GdOS in Cmce
functional: r2SCAN meta-GGA
volume per atom: 17.2 Å³ per atom

ZrTa3B4 in Pmm2
functional: r2SCAN meta-GGA
volume per atom: 11.8 Å³ per atom